First-principles data

α-cristobalite SiO2(101) slab with single (Q3) silanols at a coverage of 4.9 nm⁻², O atom (in CHO2Ru; bonded to C and Ru; accepting an H bond from O; one of 2 alike) of the adsorbed product of the step O-Ru(C5H5)* + HCOOH → O-Ru(O2CH)* + CpH (earlier: RuCp2 binds at O-H and loses Cp as CpH), surface coverage 0.61 nm⁻² / HSE06 ΔSCF on r2SCAN+rVV10 geometries (remark: its lab check passed, but had no case like this; the product may have lower forms) / O 1s binding energy (referenced to the vacuum level of the adsorbate-free surface, calibrated to one measured line): 538.38 eV / ΔBE(O 1s) vs. the substrate peak: 0.43 eV
amorphous HfO2 surface with OH at an areal density of 6.7 nm⁻², surface O atom (bonded to 2 H and Hf; donating an H bond to Cl, donating an H bond to O; 0.1 Å below the adsorbate-free surface's top heavy atom) beside intact adsorbed SiCl2, surface coverage 0.84 nm⁻² / PBEsol ΔSCF on r2SCAN+rVV10 geometries (remark: its lab check passed, but had no case like this; one small patch, and a learned potential made the glass; a bond of the surface opens) / O 1s binding energy (referenced to the vacuum level of the adsorbate-free surface, calibrated to one measured line): 537.71 eV / ΔBE(O 1s) vs. the substrate peak: 3.19 eV